compound & system & functional & remark & net atomic charge of Br from Bader analysis, defect charge state +4 [e] \\
\hline
fluorite calcium fluoride & Br_F & r²SCAN & this charge state isn't settled & 1.49 \\